{"compound": "Y4MgRu2Ag", "space_group": "R-3m, rhombohedral", "system": "99Ru Mössbauer spectrum", "method": "r²SCAN", "Ru isomer shift δ (vs. Ru metal) [mm/s]": 0.00, "Ru Mössbauer quadrupole coupling constant e²qQ [mm/s]": -0.01, "electric field gradient Vzz at Ru [×10²¹ V/m²]": -0.128, "ηQ(Ru)": 0.00}
{"compound": "Tl3RuBr7", "space_group": "P1, triclinic", "system": "99Ru Mössbauer spectrum", "method": "r²SCAN+rVV10", "Ru isomer shift δ (vs. Ru metal) [mm/s]": -0.49, "Ru Mössbauer quadrupole coupling constant e²qQ [mm/s]": 1.01, "electric field gradient Vzz at Ru [×10²¹ V/m²]": 13.1, "ηQ(Ru)": 0.08}
{"compound": "VWRu2", "space_group": "P4/mmm", "system": "99Ru Mössbauer spectrum", "method": "r²SCAN", "Ru isomer shift δ (vs. Ru metal) [mm/s]": 0.06, "Ru Mössbauer quadrupole coupling constant e²qQ [mm/s]": -0.09, "electric field gradient Vzz at Ru [×10²¹ V/m²]": -1.22, "ηQ(Ru)": 0.00}
{"compound": "RuPd2Al3", "space_group": "P4/mmm, tetragonal", "system": "99Ru Mössbauer spectrum", "method": "r²SCAN", "Ru isomer shift δ (vs. Ru metal) [mm/s]": -0.46, "Ru Mössbauer quadrupole coupling constant e²qQ [mm/s]": 0.23, "electric field gradient Vzz at Ru [×10²¹ V/m²]": 2.95, "ηQ(Ru)": 0.00}
{"compound": "Rb2RuCl2F4", "space_group": "C2/m", "system": "99Ru Mössbauer spectrum", "method": "r²SCAN+rVV10", "Ru isomer shift δ (vs. Ru metal) [mm/s]": -0.29, "Ru Mössbauer quadrupole coupling constant e²qQ [mm/s]": 1.52, "electric field gradient Vzz at Ru [×10²¹ V/m²]": 19.7, "ηQ(Ru)": 0.10}
{"compound": "YRuPdGe2", "space_group": "I-4m2, tetragonal", "system": "99Ru Mössbauer spectrum", "method": "r²SCAN", "Ru isomer shift δ (vs. Ru metal) [mm/s]": -0.52, "Ru Mössbauer quadrupole coupling constant e²qQ [mm/s]": -0.30, "electric field gradient Vzz at Ru [×10²¹ V/m²]": -3.85, "ηQ(Ru)": 0.00}
{"compound": "ZrTi4Ru", "space_group": "C2/m, monoclinic", "system": "99Ru Mössbauer spectrum", "method": "r²SCAN", "Ru isomer shift δ (vs. Ru metal) [mm/s]": 0.18, "Ru Mössbauer quadrupole coupling constant e²qQ [mm/s]": 0.38, "electric field gradient Vzz at Ru [×10²¹ V/m²]": 4.89, "ηQ(Ru)": 0.89}
{"compound": "CoRuZnGe", "space_group": "F-43m, cubic", "system": "99Ru Mössbauer spectrum", "method": "r²SCAN", "Ru isomer shift δ (vs. Ru metal) [mm/s]": -0.51, "Ru Mössbauer quadrupole coupling constant e²qQ [mm/s]": 0.00}